Crystal; Space group; Case; Theory; Remark; Result; experiment
SrMg₃SiN₄; Cm, no. 8; -; HSE; -; theoretical band gap 3.08 eV; SrMg3SiN4 (tetragonal, UCr4C4-type, I41/a): optical gap = 3.9 eV
Ba₂AuAg₃Sn₄; P-4m2, no. 115; -; PET-OMAD-S (machine-learned potential); without LO-TO splitting; highest zone-center phonon frequency 156 cm-1; -
C₆H₁₄N₄O₄S₂; P-1, no. 2; -; SevenNet-l3i5+D3(BJ) (machine-learned potential); doubtful: it relaxed to a cell whose proportions differ from the given one's by over 8%; formation energy -0.45 eV/atom; -
TaTi₂Se₆; C2/m, no. 12; under biaxial strain of -3.6% in the (001) plane; HSE06+D3(BJ); -; "density of states within about 0.2 eV of the Fermi level 0.306 states/eV per atom; energy relative to the unstrained cell 16.29 meV/atom; mean in-plane stress, positive in tension -3.241 GPa"; -
Ca₃SnNb₂O₉; P-3m1, no. 164; -; CHGNet 0.3.0 (machine-learned potential); -; lowest optical phonon at the zone centre (negative if imaginary) -151.5 cm⁻¹; -
tetragonal BiOBr; P4/nmm; -; HSE06+D3; -; "theoretical smallest direct gap 3.513 eV; hole mass (harmonic mean over directions) 0.944 m_e"; smallest direct gap = 3.0 eV (293 K, optical absorption)
MgCuInTe₃; Cm, no. 8; -; GGA-PBEsol; -; lowest optical phonon at the zone centre (negative if imaginary) 41.78 cm⁻¹; -
Pb₄GeSe₅; I4, no. 79; -; DFT-LDA; doubtful: it includes the strain energy of another functional's geometry; formation energy -0.48 eV/atom; -
CaPt2GaPb; P4/nmm; -2.4% biaxial strain in the (001) plane; r²SCAN; -; volume 20.8 Å³/atom; -
YAl₂N₃; Amm2, no. 38; -; r²SCAN; -; volume 12.4 Å³/atom; -
PdCuZn₄; C2/m, no. 12; -; r²SCAN+SOC; -; volume 13.5 Å³/atom; -
Ca₂ZnWO₆; Fm-3m, no. 225; -; GGA-PBEsol; -; volume 12.0 Å³/atom; -